First-principles data

| Formula | Symmetry | System | Functional | Result |
|---|---|---|---|---|
| orthorhombic Al4 Co2 Rh1 Ru1 | No. 25 | +0.8% uniaxial deformation along [010] | PET-OMat-S (machine-learned potential) | E(ε) − E(0) 0.657 meV per atom; uniaxial stress σ (positive in tension) 2.125 GPa |
| WMoTe4 | - | sheet, +2% biaxial strain in its plane | optB86b-vdW | E$_{vac}$ − E$_{VBM}$ 5.04 eV |
| monoclinic O12 Ru2 Sr6 Zn1 | No. 12 | +2.4% equibiaxial strain in (001), other strain components zero | DFT-PBEsol | calculated E$_{gap}$ 0.00 eV |
| tetragonal Ag3 Ga3 Ta1 Y1 | No. 115 | +1% isotropic strain within the (110) plane | DFT-PBEsol | volume per atom 18.1 Å³/atom |